DFT results

crystal & space group & system & method & calculated band gap [eV] \\
\hline
WAlO$_{4}$ & C2/m, monoclinic & - & DD-r2SCANH & 2.72 \\
InGa$_{3}$Al$_{2}$As$_{2}$Sb$_{4}$ & P1, triclinic & ordered P1 structure with 43% unlike-atom pairs & HSE06 & 0.90 \\
Sb$_{4}$GaP$_{3}$As$_{2}$ & Cm, monoclinic & - & HSE06 & 0.00 \\
La$_{2}$BiAs & P4/mmm, tetragonal & P = 2 GPa & HSEsol & 0.00 \\